DFT results

Compound & System & Functional & Remark & Result \\
\hline
H interstitial in low-density amorphous InGaZnO4 (4.75 g/cm³) & sample #4, 168 atoms & DD-PBE0 + transition-state theory with r2SCAN prefactors & a learned potential made the glass; the activation energy is too high, to judge by measurements & log D (base 10, D in cm²/s) at 100 °C with EF pinned at the CBM and trapping in the -1 charge state -25.9; log D (base 10, D in cm²/s) at 200 °C with EF pinned at the CBM and trapping in the -1 charge state -20.6; log D (base 10, D in cm²/s) at 300 °C with EF pinned at the CBM and trapping in the -1 charge state -17.1; log D (base 10, D in cm²/s) at 400 °C with EF pinned at the CBM and trapping in the -1 charge state -14.7 \\
a-In-Sn-Zn-O (In:Sn:Zn = 3:1:2) containing an H_i defect & average of all samples & r2SCAN + transition-state theory & a learned potential made the glass; the activation energy is too high, to judge by measurements on In-Ga-Zn oxides & log D (base 10, D in cm²/s) at 100 °C with EF pinned at the CBM and trapping in the -1 charge state -16.7; log D (base 10, D in cm²/s) at 200 °C with EF pinned at the CBM and trapping in the -1 charge state -13.6; log D (base 10, D in cm²/s) at 300 °C with EF pinned at the CBM and trapping in the -1 charge state -11.6; log D (base 10, D in cm²/s) at 400 °C with EF pinned at the CBM and trapping in the -1 charge state -10.2 \\
interstitial H in amorphous In-Ga-Sn-Zn oxide (In:Ga:Sn:Zn = 2:1:1:2) & 145-atom sample no. 2 & HSE06 + transition-state theory with r2SCAN prefactors & a learned potential made the glass; the activation energy is too high, to judge by measurements on In-Ga-Zn oxides & common logarithm of the defect's diffusion coefficient in cm² s⁻¹, charge state +1, 100 °C -18.5; common logarithm of the defect's diffusion coefficient in cm² s⁻¹, charge state +1, 200 °C -14.8; common logarithm of the defect's diffusion coefficient in cm² s⁻¹, charge state +1, 300 °C -12.5; common logarithm of the defect's diffusion coefficient in cm² s⁻¹, charge state +1, 400 °C -10.8 \\